According to r2SCAN+rVV10, a (010) slab of AgMoO2(AsO4) (Pna21) has an IE (semilocal DFT) of 7.72 eV and an electron affinity (semilocal DFT) of 5.65 eV.
At the r2SCAN+rVV10 level, the (001) surface of Sn3SbI5Cl4 (P-1) shows an IE (semilocal DFT) of 6.10 eV and an electron affinity (semilocal DFT) of 3.61 eV.
In experiments on SiC (6H, P63mc), the electron affinity is 3.45 eV. In experiments on SiC (phase not stated), the ionisation energy is 6.5 eV (approximate value). According to r2SCAN+rVV10, a (110) slab of SiC (Pm-3n) has an IE (semilocal DFT) of 5.68 eV and an electron affinity (semilocal DFT) of 3.68 eV.
According to r2SCAN+rVV10, a (001) slab of BiInF8 (P-1) (atoms: as cut) has an IE (semilocal DFT) of 10.65 eV and an electron affinity (semilocal DFT) of 8.45 eV.
At the r2SCAN+rVV10 level, a (001) slab of Be3CrO6 (P-421m) shows an IE (semilocal DFT) of 9.33 eV and an electron affinity (semilocal DFT) of 6.48 eV.
At the r2SCAN+rVV10 level, a (0001) slab of Li2TiCl6 (R-3) shows an IE (semilocal DFT) of 8.18 eV and an electron affinity (semilocal DFT) of 5.77 eV.
According to r2SCAN+rVV10, the (0001) surface of CaPb2MgTe2O12 (P-3) (against: water) has an IE (semilocal DFT) of 9.25 eV and an electron affinity (semilocal DFT) of 7.22 eV.
According to r2SCAN+rVV10, a (010) slab of Cs2CaGeTe2Se2 (Fmm2) has an IE (semilocal DFT) of 3.64 eV and an electron affinity (semilocal DFT) of 2.18 eV.
According to r2SCAN+rVV10, the (100) surface of Li2SnTeO6 (Pnn2) has an IE (semilocal DFT) of 8.13 eV and an electron affinity (semilocal DFT) of 5.00 eV.
According to r2SCAN+rVV10, a (100) slab of CsRbS (Pnma) has an IE (semilocal DFT) of 2.61 eV and an electron affinity (semilocal DFT) of -0.18 eV.
At the r2SCAN+U level, the (112) surface of La2NiGeO6 (P21/c) (against: GaAs) shows an IE (semilocal DFT) of 6.21 eV and an electron affinity (semilocal DFT) of 2.57 eV.
According to r2SCAN+rVV10, a (001) slab of Ga7P7H3Cl3 (C2/m) has an IE (semilocal DFT) of 7.37 eV and an electron affinity (semilocal DFT) of 5.38 eV.
According to r2SCAN+rVV10, a (100) slab of Bi2V4O13 (Cmc21) has an IE (semilocal DFT) of 8.51 eV and an electron affinity (semilocal DFT) of 7.12 eV.
According to r2SCAN+rVV10, a (001) slab of ordered Ba0.2Sr0.8O (I4/m) has an IE (semilocal DFT) of 3.49 eV and an electron affinity (semilocal DFT) of 0.49 eV.
According to r2SCAN+rVV10, the (10-10) surface of GeSi15C16 (P3m1) (against: water) has an IE (semilocal DFT) of 5.52 eV and an electron affinity (semilocal DFT) of 3.26 eV.
According to r2SCAN+rVV10, a (001) slab of CsBa3(CN2)(N3)F4 (P-42m) has an IE (semilocal DFT) of 1.92 eV and an electron affinity (semilocal DFT) of -1.26 eV.